Calculations on an O atom (bonded to 2 Ga; 3.83 Å from the defect) at an O vacancy holding two H (charge +2; as one H on metal and a hydroxyl; the missing O was bonded to 2 Ga and 1 Zn; nearest metals Ga at 1.8 Å, Ga at 1.9 Å, Zn at 2.3 Å, Zn at 2.7 Å and Zn at 3.6 Å) in Ga-Zn-O in the amorphous phase (Ga:Zn at. ratio 1:2) with LAK on r2SCAN geometries (remark: such values missed their lab check; a learned potential made the glass) yield a ¹⁷O quadrupole coupling C_Q (eQV_zz/h) of -4.42 MHz.
With r2SCAN on r2SCAN+rVV10 geometries, we obtain for a C atom (bonded to 2 H and C, and to 3 Mo of the surface) of intact adsorbed C2H4 on 0.5 ML O(3-fold hollow)/Mo(110)-(2×1) (areal coverage of 0.89 per square nanometer) (remark: a bond of the surface opens) an initial-state Bader charge of C (no core hole) of -0.45 e, a q_Bader(C) with the core hole (hole charge included) of -1.23 e and a gain in QTAIM electron population of the adsorbate due to the core hole (exaggerates the charge transfer) of 0.70.
With rev-vdW-DF2, we obtain for N2H4/RuAl(110), clean surface (associative (non-dissociative) adsorption at 1.00 nm⁻²) (remark: the same calculation in r2SCAN+rVV10 missed its lab check) an adsorbate binding energy Eb (more negative = stronger binding) of -1.48 eV.
Calculations on the reaction CH3* + H* → CH4(g) (recombinative desorption) at two neighbouring rebonded atoms at a step's foot (Si-CH3 and Si-H) on otherwise Cl-covered Si(001)-2×1 with rebonded SB steps (4.73 nm² cell) with r2SCAN+rVV10 yield a TS distance between the C and H atoms that become bonded of 1.33 angstrom, a d(Si–C) at the TS (bond cleaved) of 2.13 angstrom, a d(Si–H) at the TS (bond cleaved) of 2.02 angstrom and a minimum possible magnitude of the imaginary frequency at the saddle point of 1111 cm-1.
With transition-state theory on optB88-vdW//r2SCAN+rVV10, we obtain for bis(tert-butylimido)bis(dimethylamido)molybdenum adsorbed on a full inhibitor layer of butanal (bound by butanal → C4H8O*; 0.9 per nm²) on a-Si3N4 surface bearing 4.3 NH2 groups and 4.3 NH groups per nm² (surface cell area 1.16 nm²) (remark: not checked against measurements; crowded by its periodic images; one patch of a glass that a learned potential made; the slab has a lower form; with estimated vibrations) an activation energy for molecular desorption from the Arrhenius equation at 250 °C of 1.50 eV, a log10 of the molecular desorption rate constant in s⁻¹ at 150 °C of 1.8, a log10 of the molecular desorption rate constant in s⁻¹ at 250 °C of 5.3 and a log10 of the molecular desorption rate constant in s⁻¹ at 350 °C of 7.6.
With r2SCAN+rVV10, we obtain for a C atom (bonded to H, 2 C and Hf; one of 5 alike) of intact adsorbed HfCp(NMe2)3 on pristine am-InGaZnO4 surface (areal coverage of 0.86 per square nanometer) (remark: one small patch, and a learned potential made the glass) an interatomic distance between bonded C and H atoms of 1.08 angstrom, a d(C–C) of 1.41 angstrom, an interatomic distance between bonded C and Hf atoms of 2.53 angstrom and a perpendicular height above the outermost heavy atom of the adsorbate-free substrate of 2.7 angstrom.
Calculations on the etch step (*O)2Si(CH3)2 + HF(g) + HF(g) → (*O)2SiF(CH3) + CH4(g) + HF(g) (HF replacing CH3, with a second HF as the proton's relay) on amorphous SiO2 with 4.1 Si-CH3 per nm² (at the Si that starts bonded to O at 1.64, O at 1.65, C at 1.84 and C at 1.85 Å, whose 1.85 Å bond breaks, 1.45 nm² cell) with HSE06-D3(BJ)//r2SCAN+rVV10 (remark: not checked against measurements; may include the release of crowding strain; one patch of a glass that a learned potential made; one site of one small amorphous model) yield a reaction energy from separated reactants to separated products of -1.51 eV and a reaction energy from separated reactants to adsorbed products of -2.03 eV.
Calculations on rutile-phase TiO2 doped substitutionally with 1 Be in place of Ti and interstitially with 2 H per 8 formula units (most stable configuration found, fully relaxed cell, P1 symmetry) with r2SCAN+rVV10 (remark: not checked against measurements; the rutile cell is partly reconstructed) yield a ⟨Ti–X⟩ bond length of 1.934 angstrom, a shortest Ti–X bond (X = any bonded atom) of 1.770 angstrom, an ECN of Ti of 5.4, a maximum displacement d_max of Ti from its ideal site of 0.22 angstrom, a ⟨Be–X⟩ bond length of 1.640 angstrom and a shortest Be–X bond (X = any bonded atom) of 1.586 angstrom.
Calculations on an ordered monolayer of the phosphonic acid C10H6F17O3P (R-PO(OH)2 → RPO3H* + H*, R = 1H,1H,2H,2H-perfluorodecyl, H* on a surface anion) on clean monoclinic HfO2(-111) (surface density 3.44 molecules per nm², 3 in each cell) with r2SCAN+rVV10 on rev-vdW-DF2 geometries (remark: not checked against measurements) yield a reaction energy per molecule relative to the uncoated surface and gas-phase molecules (negative = favorable) of -4.17 eV.
With optB88-vdW//rev-vdW-DF2, we obtain for MoCl adsorbed on the Si-terminated (10-11) surface of hexagonal MoSi2 (remark: the same calculation in rev-vdW-DF2 missed its lab check) a ΔEf (vs. Mo(s), HCl(g), H2(g)) of -1.11 eV.
Calculations on a C atom (bonded to H, 2 C and N; one of 2 alike) of intact adsorbed SiH3(NiPr2) on a-Al2O3 (7.2 F/nm²) (areal coverage of 0.90 per square nanometer) with PBEsol ΔSCF on r2SCAN+rVV10 geometries (remark: its lab check passed, but had no case like this; one small patch, and a learned potential made the glass; the surface is metastable, as it has a lower form; a bond of the surface opens) yield a C 1s core ionization energy (relative to the vacuum level of the surface with no adsorbate, calibrated using one experimental peak) of 292.35 eV.
With ωB97M-V/C-PCM//B3LYP-D4, we obtain for the aqueous cleavage of the Si-H bond of Si(GeH3)3-H (a cluster model of SiGe) by OH⁻ (3 further explicit waters, etchant at 1 mol/L, associative path) (remark: this method missed its lab check; the change with temperature is unreliable) a base-10 logarithm of the per-bond Eyring rate in s⁻¹ at 80 °C and an etchant concentration of 1 mol L⁻¹ of 0.2.